- Ni2CuAl3 (space group Cmmm), at 20 GPa: DFT (PBEsol) calculated band gap 0.0 eV
- AgInAt4 (space group I-4), +1.6% biaxial strain in the (001) plane, other dimensions held: r2SCAN+D4 calculated band gap 1.7 eV